First-principles data

Q: What does SevenNet-0 (machine-learned potential) give for half-Heusler ScNiBi (space group F-43m) (-2.4% biaxial strain in the (001) plane)?
A: The total energy per atom referenced to zero strain is 10.70 meV atom⁻¹ and the average in-plane normal stress (+ tensile, − compressive) is -3.661 GPa.

Task: estimate the SevenNet-l3i5 (machine-learned potential) result for TiMoN2 (space group P-3m1) (remark: without LO-TO splitting).
Answer: ω_max(Γ) 571 1/cm

Task: estimate the PET-MAD-S 1.6 (machine-learned potential) result for Nb3Ir (space group Pm-3n).
Answer: formation enthalpy -0.46 eV/atom

Task: estimate the PBEsol+SOC result for Ni3Sb (space group P63/mmc) (under biaxial strain of +0.5% in the (0001) plane).
Answer: density of electronic states g(E) within roughly 0.2 eV on either side of the Fermi level 0.793 states/eV per atom

In the lab, Ge (Fd-3m) shows a = 5.658 Å (diamond, table headed low temperature) and a density of 5.32 g/cm³ (diamond, 298 K).
Task: estimate the DFT (PBEsol) result for germanium (Ge).
Answer: unit-cell parameter a 5.688 Å, crystal density 5.243 g/cc, mean NN distance 2.463 Å and minimum nearest-neighbour distance for Ge 2.463 Å

Q: What does DFT (PBE) give for CoCu2 (space group Fm-3m)?
A: The density of electronic states g(E) within roughly 0.2 eV on either side of the Fermi level is 1.712 states/eV per atom, the avg. Fermi velocity v_F is 1.623 10⁵ m/s, the degree of spin polarisation around E_F is -79.85 % and the largest local magnetic moment (spin contribution) is 1.610 μ_B.

Q: What does DFT (PBEsol) give for Pt2MnGa (space group Fm-3m)?
A: The magnetic moment is 1.01 μB/atom.

Task: estimate the PBE+D3(BJ) result for ordered Hf0.75Zr0.25Se2 (space group C2/m) (under biaxial strain of -1.6% in the (100) plane).
Answer: distance from selenium to the furthest atom in its first coordination sphere 2.672 Å and strain along the (100) plane normal 0.588 %

Task: estimate the DFT (PBEsol) result for ScTlS2 (space group P63/mmc) (under biaxial strain of +2% in the (10-10) plane).
Answer: static dielectric constant ε_0 33.6

Task: estimate the DFT (PBEsol) result for TiIn (space group P4/mmm) (under uniaxial strain of +1.5% in the [100] direction, other dimensions fixed).
Answer: density of electronic states g(E) within roughly 0.2 eV on either side of the Fermi level 0.800 states/eV per atom, avg. Fermi velocity v_F 3.686 10⁵ m/s, total energy per atom referenced to zero strain 1.601 meV atom⁻¹ and axial stress under uniaxial loading (tensile positive) 2.815 GPa

Q: What does DFT (PBE) give for HfZr2Ni3 (space group Amm2) (+2.4% uniaxial strain along [100])?
A: The unit-cell parameter a is 12.51 Å, the unit-cell edge length b is 3.248 Å, the unit-cell edge length c is 9.860 Å, the crystal density is 8.907 g/cc, the mean NN distance is 2.673 Å and the shortest bond length from Zr to its first coordination sphere is 2.691 Å.

Q: What does PBE+U give for Ba2MnAlF9 (space group P21)?
A: The unit-cell parameter a is 5.783 Å, the unit-cell edge length b is 7.497 Å, the unit-cell edge length c is 9.155 Å and the lattice angle β of the conventional cell is 91.60 deg.

Task: estimate the DFT (PBEsol) result for Mo7Ag (space group C2/m) (+2% biaxial strain in the (001) plane).
Answer: distance from molybdenum to the furthest atom in its first coordination sphere 3.248 Å and strain along the (001) plane normal -1.784 %

Q: What does rSCAN give for Ta2TiCo9 (space group P-3m1) (remark: doubtful: it includes the strain energy of another functional's geometry)?
A: The formation enthalpy is -0.09 eV/atom.

Task: estimate the mBJ result for ZrSiC2 (space group P63mc).
Answer: m_h* (harmonic average over directions) 0.349 m₀

Task: estimate the AM05 result for ScHfCu2 (space group P4/mmm) (+1% uniaxial strain parallel to [100]).
Answer: theoretical E_g 0.00 eV